La2CuFeO6 (lanthanum copper iron oxide) [P2_1/c] was studied in DFT-r2SCAN, where its average spin moment per Cu atom including induced moments equals 1.28 Bohr magnetons and its average spin moment per Fe atom including induced moments equals 4.27 Bohr magnetons. Within r2SCAN+rVV10, SnBi3Sb4 [Amm2] is found to have an interband ε2 at 3 eV of 9.0 and an interband ε2 at 5 eV of 3.3. the Ca-Au-In compound Ca6Au5In [Cmmm] was studied in DFT-r2SCAN, where its mean atomic volume equals 24.2 Å³ per atom. MgHgI2 [R-3m] was studied in r2SCAN+rVV10, where its mean Bader atomic volume of magnesium equals 6.4 Å³, its mean Bader atomic volume of mercury equals 50.8 Å³ and its mean Bader atomic volume of iodine equals 48.4 Å³.